Simulation summary

Calculations on SnSiO4 (space group I41/amd) with DFT (PBEsol) yield a θ$_D$ from the mean sound velocity of 614.8 K.